crystal & space group & theory & remark & formation energy [eV per atom] \\
\hline
Mg5Cd3Te8 & P222 & WC & - & -0.61 \\
InGa2AlO6 & Cm & GGA-PBEsol & doubtful: it includes the strain energy of another functional's geometry & -2.05 \\
Ta3MoS7Se & P3m1 & SCAN & doubtful: it includes the strain energy of another functional's geometry & -1.09 \\
Hf2Zr2C3N & R-3m & PET-OMat-S (machine-learned potential) & - & -1.21 \\